Simulation summary

Within r²SCAN, AgInC₄N₄ (P4̄3m) (at 6 GPa) (remark: without LO-TO splitting) is found to have a top optical phonon of 2358 cm-1.
Within PET-MAD-S 1.6 (machine-learned potential), Cu₂GeSTeSe (P2₁) (on the lattice of Cu2SnSTeSe) (remark: without LO-TO splitting) is found to have a top optical phonon of 270 cm-1.